Calculated properties

- NbGeTe4 (Cmc2_1), two-dimensional crystal, 1 layer: rVV10 DOS within ~0.2 eV of EF 0.490 states/eV per atom
- Cr2Mn3Al (P4/mmm): HSE06 DOS within ~0.2 eV of EF 0.253 states/eV per atom
- intermetallic TaW4Ir5(110) slab (P4/mmm), 5.9 Å film: optB88-vdW DOS within ~0.2 eV of EF 1.004 states/eV per atom
- intermetallic SrIrRh2Ga4 (R-3m): PBEsol DOS within ~0.2 eV of EF 0.398 states/eV per atom, Voigt–Reuss–Hill shear modulus 54.73 GPa, E_VRH 138.6 GPa, c11 222.5 GPa, c12 89.28 GPa, c13 51.55 GPa